Task: estimate the DFT (r2SCAN) result for an O atom (bonded to 2 In and 1 Ga; 2.39 Å from the defect) at an O vacancy holding two H (charge 0; as two H on metals; the missing O was bonded to 3 In and 1 Ga; nearest metals In at 2.2 Å, In at 2.2 Å, In at 2.2 Å, Ga at 2.3 Å and In at 3.1 Å) in amorphous In-Ga-Zn oxide (In:Ga:Zn = 4:1:1) (remark: such values missed their lab check; a learned potential made the glass).
Answer: ¹⁷O quadrupole coupling C_Q (eQV_zz/h) 4.16 MHz and quadrupolar asymmetry parameter η_Q 0.50

Task: estimate the DFT (r2SCAN) result for an O atom (bonded to 1 In, 1 Ga and 2 Zn; 3.49 Å from the defect) at interstitial H (charge +1; as a hydroxyl; nearest metals Ga at 2.3 Å, Ga at 2.5 Å, Ga at 2.5 Å, In at 2.6 Å and Zn at 3.0 Å) in amorphous InGaZnO_x (In/Ga/Zn molar ratio 2/2/1) (remark: such values missed their lab check; a learned potential made the glass).
Answer: ¹⁷O quadrupole coupling C_Q (eQV_zz/h) 2.73 MHz and quadrupolar asymmetry parameter η_Q 0.81